Calculated properties

rev-vdW-DF2//r²SCAN+rVV10 run on NO on α-cristobalite SiO2(101) with 4.9 Si-CH3/nm², coverage 0.61 per nm², reacted: CH3NO (with CH3 from the surface, on Si) (remark: not checked against measurements; other products may be lower) finished: reactive adsorption energy from the gas (negative if exothermic) = -0.77 eV
r²SCAN-D4//ωB97X-D3(BJ) run on gas-phase dissociative ionization e⁻ + CoCp(CO)(NMe3) → Co(CO)(NMe3)⁺ + Cp + 2 e⁻ (remark: not checked against measurements; the double hybrid and the other functionals disagree; a ground state's spin is unsure) finished: thermochemical threshold energy at 0 K = 8.73 eV
r²SCAN-D4/SMD//B3LYP-D4 run on Si–Cl bond cleavage by F⁻ in Si(SiH3)3–Cl (a cluster model of halogen-etched silicon) in aqueous solution, 3 further explicit waters, etchant at 1 mol/L, associative path (remark: this method missed its lab check; no saddle was found, so a constrained structure stands in for it) finished: Gibbs energy of the second transition state relative to the separated reactants (Si-Cl breaks, 25 °C) = -14.2 kJ/mol
r2SCAN meta-GGA run on CuAu-I ordered In0.5Ga0.5As, (V_As + Te_As) complex, In and Ga in alternate (001) planes (the real alloy is mostly random), charge +2, atom: Te with 2 Ga at 2.71 to 2.75 Å and 2 In at 2.83 to 2.93 Å, part of the defect finished: Bader charge of Te (ground state) = -0.54 e
r²SCAN on HSE06 geometries run on monoclinic HfO2 (P2_1/c, monoclinic), (S_O + Nb_Hf) complex, charge 0, spin 1/2, on the O site with 3 Hf at a mean 2.08 Å, about C1 symmetry, nucleus: Nb with 6 O at 2.09 to 2.23 Å and 1 S at 2.31 Å, part of the defect and with the most spin (remark: transition-metal guests' couplings missed their lab check; much of the isotropic part may be the PAW potential's error; the PAW potential put a test molecule's isotropic part far off; the orbital term is left out, and may be large; in a test radical the isotropic part was over 25% off the all-electron value) finished: isotropic ⁹³Nb hyperfine coupling a = -232 MHz
r²SCAN+rVV10 run on single Pt atom adsorbed on Cu(110) finished: energy change on exchange with a surface atom = -0.313 eV
binary-encounter-Bethe (BEB) theory on Hartree-Fock orbitals with an ωB97M-V threshold run on gaseous NO2, name: nitrogen dioxide (remark: not checked against measurements) finished: electron-impact ionization rate coefficient (Maxwellian electrons, kT = 2 eV) = 2.2e-17 m³/s, electron-impact ionization rate coefficient (Maxwellian electrons, kT = 3 eV) = 2.6e-16 m³/s, electron-impact ionization rate coefficient (Maxwellian electrons, kT = 5 eV) = 2.4e-15 m³/s
RPBE//r²SCAN+rVV10 run on hydroxylated α-Al2O3(1-102) slab with a terminal OH density of 4.1 nm⁻² and a bridging OH density of 4.1 nm⁻², etch step *Al + *OH + HCl(g) + H2O(g) → *Al-Cl + H2O(g) + H2O(g) (HCl turning OH into H2O, with H2O as the proton's relay), 1.22 nm² cell (remark: not checked against measurements; a better way to the gas may need less; the path is probably at a poor site) finished: desorption energy of both gaseous products = 1.02 eV